Computed values

the (100) β-SbO2 surface (8.7 Å thick film) was studied in PET-OMAD-S (machine-learned potential), where its surface energy equals 1.28 J/m2. Cd5SSe4 (Imm2) was studied in DFT (r2SCAN), where its unit-cell edge length a equals 4.301 Å, its b lattice parameter equals 21.52 Å, its cell parameter along the c axis equals 6.076 Å, its density equals 5.375 g/cc, its mean nearest-neighbour (NN) spacing equals 2.611 Å and its shortest interatomic contact equals 2.553 Å. the (100) PbLi2GeS4 surface (I-42m, No. 121) (13.0 Å thick film) was studied in DFT (PBEsol), where its electron affinity χ equals 4.23 eV. Within DFT (PBEsol), CoVSi (F-43m, No. 216) is found to have a me* of 0.35 m₀. the (001) rutile SnO2 surface (6.4 Å thick film) was studied in SCAN, where its theoretical smallest direct gap equals 1.293 eV. Experiment gives bulk SnO2 (tetragonal, P42/mnm) a band gap of 3.6 eV. The (010) surface of C2GeSi5 (Cm) (3.5 Å film) was studied in DFT (PBE), where its surface energy equals 0.93 J/m2. the (100) GeSe2 surface (Fdd2, No. 43) (12.7 Å thick film) was studied in DFT (PBE), where its electron affinity χ equals 4.26 eV. Within DFT (r2SCAN), a nitrogen dopant on a carbon site (site 3 of 3) in SnSi4C5 (I-4m2, No. 119) (sublattice concentration 1/25) is found to have a unit-cell edge length a of 3.161 Å, a cell parameter along the c axis of 22.58 Å, a ⟨d⟩ from the doped site to its 4 NNs of 1.935 Å and a per-atom volume change ΔV/V0 of -0.505 %. the (010) SnSiO4 surface (Cmmm, No. 65) (9.7 Å thick film) was studied in PBE0@PBE, where its electron affinity χ equals 4.75 eV. Within WC, a neutral Zn vacancy in MgZnSe2 (P3m1) (36-atom cell, from the pure elements) (remark: doubtful: it includes the strain energy of another functional's geometry) is found to have a formation enthalpy of 3.54 eV. A neutral missing magnesium atom in double perovskite WMgSr2O6 (I4/m, No. 87) (pure-element reservoirs, 40-atom supercell) was studied in r²SCAN+D3(BJ)-ATM, where its formation enthalpy equals 10.21 eV. Al substituting for Ge (site 4 of 4) in Ge4SSe3 (Pm) (6.25% Al) was studied in rev-vdW-DF2, where its net μ_spin per cell equals 1 μ_B and its highest spin moment of any atom equals 0.133 μ_B.